Simulation summary

Crystal, System, Method, Remark, Interatomic screening function at 2.8 Å separation
an isolated pair of neutral Lu and Hg atoms, "lowest electronic state found, the interaction energy over the bare nuclei's repulsion", scalar-relativistic r²SCAN, not checked against measurements, -1.09e-05